1. WAs2 [C2/m], (100) surface, 7.9 Å film: DFT-PBEsol surface energy 1.4 J m-2
2. alpha-CsHF$_2$(100) surface, 15.3 Å thin film: DFT-PBEsol surface energy 0.2 J m-2
3. tetragonal CuH$_2$(100) surface [P4$_2$/mnm, No. 136], 12.5 Å thin film: DFT (LDA) surface energy 0.3 J m-2
4. PbSO3 [P21/m], (010) surface, 10.6 Å film: DFT (LDA) (remark: doubtful: it includes the strain energy of another functional's geometry) surface energy 0.5 J m-2
5. CoCuGeSi [Pmn21], (010) surface, 11.3 Å film: SevenNet-0 (machine-learned potential) surface energy 1.2 J m-2
6. alpha-LiAlO2 [R-3m], (11-20) surface, 8.5 Å film: MACE-MPA-0 (machine-learned potential) surface energy 1.9 J m-2
7. α-cristobalite GeO$_2$(001) surface [P4$_1$2$_1$2, No. 92], 7.3 Å thin film: SevenNet-0 (machine-learned potential) surface energy 1.4 J m-2
8. TiMoN2 [P-3m1], (10-10) surface, 9.8 Å film: DFT-PBE (remark: doubtful: it includes the strain energy of another functional's geometry) surface energy 1.9 J m-2
9. O3-TiNaO$_2$(11$\bar{2}$0) surface, 7.5 Å thin film: SevenNet-0 (machine-learned potential) surface energy 0.8 J m-2
10. ScTaO4 [C2/c], (010) surface, 10.8 Å film: DFT-r2SCAN surface energy 1.2 J m-2
11. tetragonal AlNiRuTi(110) surface [P4mm, No. 99], 6.4 Å thin film: DFT-PBEsol surface energy 2.1 J m-2
12. trigonal NaSbTe$_2$(11$\bar{2}$0) surface [P3m1, No. 156], 7.8 Å thin film: DFT-PBEsol (remark: doubtful: the cells may differ in a second way, such as a distortion that only some of them made, so their differences needn't come from the stated change) surface energy 0.1 J m-2
13. Fe3Ni2 [R-3m], (0001) surface, 4.0 Å film: DFT-PBEsol surface energy 2.6 J m-2
14. orthorhombic NiHfGe$_2$(100) surface [Pmn2$_1$, No. 31], 7.8 Å thin film: DFT-PBE (remark: doubtful: it includes the strain energy of another functional's geometry) surface energy 1.1 J m-2
15. tetragonal WGeSi(100) surface [I4mm, No. 107], 9.8 Å thin film: PET-OMAD-S (machine-learned potential) surface energy 2.4 J m-2
16. trigonal NbTaSi(11$\bar{2}$0) surface [P3m1, No. 156], 6.7 Å thin film: DFT-PBE surface energy 1.3 J m-2